Simulation summary

- LaZnSb2 (P4/nmm, no. 129): r2SCAN meta-GGA formation energy -0.8 eV per atom